DFT results

compound, symmetry, system, measured, functional, result
ScInAl2N4, R-3m, at 10 GPa, -, DFT-r2SCAN, lowest Γ-point phonon frequency excluding acoustic modes (imaginary reported as negative) 129.5 cm^-1; κL perpendicular to c at 300 K 20.76 W/(m·K)
TiK2TeO6, Fm-3m, -, -, MACE-MPA-0 (machine-learned potential), lowest Γ-point phonon frequency excluding acoustic modes (imaginary reported as negative) 164.3 cm^-1
ScAu4Al, F-43m, -, -, WC, lowest Γ-point phonon frequency excluding acoustic modes (imaginary reported as negative) -74.07 cm^-1
rock-salt CaO, Fm-3m, -0.8% axial strain in the [110] direction, "unstrained CaO (Fm-3m): electronic permittivity = 3.28 (square of refractive index, labelled sodium D line); unstrained CaO (cubic, Fm-3m): refractive index = 1.8396 (single crystal, at 589 nm, 298 K)", DFT-r2SCAN, "lowest Γ-point phonon frequency excluding acoustic modes (imaginary reported as negative) 278.9 cm^-1; orientationally averaged electronic relative permittivity εr,∞ 3.525; directionally averaged long-wavelength refractive index 1.877"
NbSrNO2, I4cm, -, -, SevenNet-l3i5+D3(BJ) (machine-learned potential), lowest Γ-point phonon frequency excluding acoustic modes (imaginary reported as negative) 108.1 cm^-1
ordered ScSb0.5P0.5, P6_3/mmc, -, -, DFT-HSE06, lowest Γ-point phonon frequency excluding acoustic modes (imaginary reported as negative) 79.95 cm^-1
TaSbO5, P4/nmm, -, -, MACE-MPA-0 (machine-learned potential), lowest Γ-point phonon frequency excluding acoustic modes (imaginary reported as negative) -54.45 cm^-1
CrPbF6, R-3, -, -, DFT-PBEsol, lowest Γ-point phonon frequency excluding acoustic modes (imaginary reported as negative) 86.70 cm^-1
Mo3Nb5, P4/mmm, "biaxial ε∥ = +2%, (100) plane", -, DFT-HSE06, lowest Γ-point phonon frequency excluding acoustic modes (imaginary reported as negative) -38.51 cm^-1
A15 V3Ir, Pm-3n, +3.6% biaxial strain in the (111) plane, -, DFT-HSE06, lowest Γ-point phonon frequency excluding acoustic modes (imaginary reported as negative) 136.6 cm^-1
Hf2TaRu, P4/mmm, -, -, DFT-PBEsol, lowest Γ-point phonon frequency excluding acoustic modes (imaginary reported as negative) 100.2 cm^-1
PbV2, I4/mmm, constrained to the Ta2Pb lattice, -, DFT-HSE06, lowest Γ-point phonon frequency excluding acoustic modes (imaginary reported as negative) -65.65 cm^-1
CuPdLaCa, F-43m, -, -, DFT-PBEsol, lowest Γ-point phonon frequency excluding acoustic modes (imaginary reported as negative) 59.63 cm^-1; λ 0.528; electron mean free path (EMFP) at 300 K 4.646 nm
Ga2Ti3HfN2, P3m1, -, -, SevenNet-0 (machine-learned potential), lowest Γ-point phonon frequency excluding acoustic modes (imaginary reported as negative) 52.77 cm^-1
Ge2SSeTe2, P3m1, -, -, rVV10, lowest Γ-point phonon frequency excluding acoustic modes (imaginary reported as negative) 17.91 cm^-1
Cs2LiAlCl6, Fm-3m, -, -, r2SCAN+D4, "lowest Γ-point phonon frequency excluding acoustic modes (imaginary reported as negative) 63.17 cm^-1; orientationally averaged electronic relative permittivity εr,∞ 2.895; directionally averaged long-wavelength refractive index 1.702; birefringence (ne − no) 0.000"
Bi5SbWO12, P1, "biaxial ε∥ = +4.5%, (010) plane", -, DFT-r2SCAN, "lowest Γ-point phonon frequency excluding acoustic modes (imaginary reported as negative) 52.95 cm^-1; orientationally averaged electronic relative permittivity εr,∞ 5.371; directionally averaged long-wavelength refractive index 2.318"
GaIn2Hf, I-4m2, -, -, DFT-PBEsol, lowest Γ-point phonon frequency excluding acoustic modes (imaginary reported as negative) 57.70 cm^-1
AgAuY2, Amm2, -, -, DFT-HSE06, lowest Γ-point phonon frequency excluding acoustic modes (imaginary reported as negative) 79.85 cm^-1
chalcopyrite AlCuS2, -, +1% axial strain in the [001] direction, "unstrained AlCuS2 (chalcopyrite, I-42d): refractive index = 2.4", r2SCAN+D3(BJ), "lowest Γ-point phonon frequency excluding acoustic modes (imaginary reported as negative) 82.77 cm^-1; orientationally averaged electronic relative permittivity εr,∞ 6.023; directionally averaged long-wavelength refractive index 2.454; birefringence (ne − no) -0.008"
Sn3Cd5Se8, R-3m, "biaxial ε∥ = +3%, (0001) plane", -, DFT-PBEsol, lowest Γ-point phonon frequency excluding acoustic modes (imaginary reported as negative) 37.83 cm^-1
Zn2CdMgS4, P-42m, "biaxial ε∥ = -2%, (001) plane", -, DFT (LDA), lowest Γ-point phonon frequency excluding acoustic modes (imaginary reported as negative) 61.67 cm^-1
ZnAu2Ni, Fm-3m, -, -, PET-OMat-S (machine-learned potential), lowest Γ-point phonon frequency excluding acoustic modes (imaginary reported as negative) 92.33 cm^-1
CrTa2, P4/nmm, -, -, DFT-PBEsol, lowest Γ-point phonon frequency excluding acoustic modes (imaginary reported as negative) 60.10 cm^-1